Calculated properties

trigonal Te (P3121), +0.75% biaxial strain in the (0001) plane | SevenNet-l3i5+D3(BJ) (machine-learned potential) | lowest optical phonon at the zone centre (negative if imaginary): 58.29 cm⁻¹
MoSn2S2Se4 (P-3m1), at 3 GPa | rev-vdW-DF2 | lattice constant a: 3.609 Å | lattice constant c: 17.16 Å | density: 6.119 g/cm³ | mean distance to the nearest neighbour: 2.600 Å | shortest distance from Sn to its first shell of neighbours: 2.574 Å | longest distance from Sn to its first shell of neighbours: 2.668 Å
Bi2NClI2 (P-4m2) | SevenNet-l3i5 (machine-learned potential) | volume: 28.9 Å³/atom
W3ReS2Se6 (Pm) | GFN1-xTB (tight binding) | volume: 18.2 Å³/atom
PtPdAuCd (P2/m), +3% equibiaxial strain in (001), other strain components zero | GGA-PBEsol | mean distance to the nearest neighbour: 2.861 Å | shortest distance from Au to its first shell of neighbours: 2.861 Å | longest distance from Au to its first shell of neighbours: 2.975 Å
ordered Sn0.5Si0.5O2 (P2_1) | SevenNet-0 (machine-learned potential) | lowest optical phonon at the zone centre (negative if imaginary): -25.30 cm⁻¹
Sr2HfSnO6 (P4/mmm) | MACE-MPA-0 (machine-learned potential) | volume: 14.0 Å³/atom
CSi2O6 (C2) | GGA-PBEsol | static permittivity: 5.6
Pb2Hg2S3Se (P3m1) | GGA-PBEsol (remark: doubtful: the gap is so narrow that the bands may be inverted) | mean electron mass: 0.11 m_e
GaAlNAs (P3m1), (0001) in-plane biaxial strain of -0.8% | RPBE | density of states within about 0.2 eV of the Fermi level: 0.141 states/eV per atom
CaCdC2O6 (R-3) | PET-OMat-S (machine-learned potential) | volume: 12.4 Å³/atom
H2CdSiO4 (Pm) | LDA | computed smallest direct gap: 2.742 eV
Ni3AgAl4 (Cmmm) | PET-OMat-S (machine-learned potential) | lowest optical phonon at the zone centre (negative if imaginary): 97.91 cm⁻¹
LiAgNiTe2 (C2/m) | PET-OMat-S (machine-learned potential) | lowest optical phonon at the zone centre (negative if imaginary): -143.3 cm⁻¹
SrZrO3 (P4/mbm) | rigid-ion Morse (force field) | energy relative to the Pnma structure: 6.22 meV/atom
Hg2ZnSTe2 (P3m1), keeping the Cd2ZnSTe2 lattice | GGA-PBE | shear modulus (Hill average): 10.85 GPa | Young's modulus (Hill average): 29.95 GPa | elastic constant C11: 53.01 GPa | elastic constant C12: 35.52 GPa | elastic constant C13: 30.62 GPa | elastic constant C33: 80.48 GPa
Hf2Nb2CrN5 (I4/mmm), (001) in-plane biaxial strain of +1.2% | GGA-PBEsol | density of states within about 0.2 eV of the Fermi level: 0.432 states/eV per atom | spin polarisation near the Fermi level: 6.82 % | largest spin moment on one atom: 2.464 μB | energy relative to the unstrained cell: 5.456 meV/atom | mean in-plane stress, positive in tension: 6.942 GPa
In2GaAl3P6 (Cm) | GGA-PBE | computed band gap: 1.41 eV
SrCaHf2O6 (I-42m), (001) in-plane biaxial strain of -3.6% | LDA (remark: doubtful) | hole mass (harmonic mean over directions): 0.745 m_e
ordered NiGe0.25Si0.75 (R3) | LDA | density: 7.198 g/cm³ | mean distance to the nearest neighbour: 2.345 Å | lattice constant a: 6.319 Å | lattice constant c: 7.838 Å | mean distance from the Ni site to its 13 nearest neighbours: 2.570 Å
In3Ga4AlAs8 (Pm) | PET-OMat-S (machine-learned potential) | volume: 25.9 Å³/atom
KCuTiN2 (P-4m2) | GGA-PBEsol | mean electron mass: 0.45 m_e
BaCrFeO4 (Cm) | PBE+U | volume: 16.1 Å³/atom
MoSb (P-6m2) | LDA | volume: 18.9 Å³/atom